Simulation summary

Q: What does r2SCAN+U give for FeGeO<sub>3</sub>(OH) in Pmn2<sub>1</sub>, no. 31?
A: The E<sub>form</sub> is -1.6 eV per atom.

Task: estimate the r2SCAN+U result for MnF<sub>2</sub> in P2<sub>1</sub>/c, no. 14.
Answer: E<sub>form</sub> -2.9 eV per atom
In experiments on MnF2 (P42/mnm), the formation enthalpy is -190 kcal/mol (298 K).

Q: What does r2SCAN+U give for LiCdVF<sub>6</sub> in P-31c, no. 163?
A: The E<sub>form</sub> is -3.0 eV per atom.

Task: estimate the r2SCAN result for LiLuMgAg in F-43m, no. 216.
Answer: E<sub>form</sub> -0.1 eV per atom

Q: What does PBE give for Ni<sub>3</sub>SnSi<sub>2</sub> in Cmc2<sub>1</sub>, no. 36?
A: The E<sub>form</sub> is -0.4 eV per atom.

Q: What does r2SCAN give for LaMnTeO<sub>6</sub> in C2/c, no. 15?
A: The E<sub>form</sub> is -2.2 eV per atom.

Q: What does r2SCAN+rVV10 give for Na<sub>2</sub>PdCl<sub>6</sub> in R-3, no. 148?
A: The E<sub>form</sub> is -1.3 eV per atom.

Task: estimate the r2SCAN+rVV10 result for Ba<sub>2</sub>Fe<sub>2</sub>O<sub>5</sub> in I4/mmm, no. 139.
Answer: E<sub>form</sub> -2.2 eV per atom